Compound & Case & Method & Remark & Log10 of the rate constant of crossing the barrier in s⁻¹ (from the adsorbed state, 300 °C) & Log10 of the rate constant of crossing the barrier in s⁻¹ (from the adsorbed state, 400 °C) \\
\hline
α-cristobalite SiO$_{2}$(101) terminated by 4.9 non-geminal single silanol groups per nm² & reaction O-WCl4* + H2S → O-WCl3(SH)* + HCl (co-reactant's ligand exchange; following O-H* + WCl5 → O-WCl4* + HCl; the grafted W is bonded to one O and one OH of the surface), surface supercell of 1.63 nm² & transition-state theory on rev-vdW-DF2//r2SCAN+rVV10 & r2SCAN+rVV10 missed its lab check on barriers; the products lie above the transition state; the saddle may be that of another motion & 6.8 & 7.8 \\